First-principles data

DFT (r2SCAN) gives the ordered Ga₀.₂Al₀.₈Sb (100) surface (Imm2) (8.7 Å film) an ionization potential (IP) of 5.04 eV.

vdW-DF2 predicts that Cd₃Ag₅Zn₈ (Pm3̄m) has a density of states N(E) averaged over approximately EF ± 0.4 eV of 0.233 states/eV per atom.

DFT (PBEsol) predicts that a neutral Ga-on-As antisite (next to 3 Al and 1 Ga) in Ga2AlPAs2 (P3m1) (24-atom cell, from the pure elements) (remark: doubtful) has a defect formation enthalpy ΔHf of 2.38 eV.

PBE+D3(BJ) predicts that ordered Hf₀.₅Ti₀.₅S₂ (C2/c) has an average volume per atom of 19.8 A^3/atom.

DFT (PBEsol) predicts that the γ-AlH₃ (010) surface (11.0 Å film) has a conduction band minimum below the vacuum level of 3.44 eV.

DFT (r2SCAN) gives a Cd-on-Na substitution in NaYS₂ (R3̄m) (25% Cd) a lattice constant a of 3.953 angstrom, a c-axis lattice parameter of 20.07 angstrom, a mean distance between the dopant and its 6 nearest neighbours of 2.902 angstrom and a per-atom volume change ΔV/V0 of 0.328 %.

DFT (PBEsol) predicts that ordered Zr₀.₅Ti₀.₅O₂ (C2) has a formation energy from the elements of -3.28 eV/atom. Experimentally, ZrTiO4 (Pbcn) has a formation enthalpy of -2024.1 kJ/mol (298 K).

DFT (PBEsol) gives the Ga₃PAs₂ (010) surface (Imm2) (5.9 Å film) an ionization potential (IP) of 5.18 eV.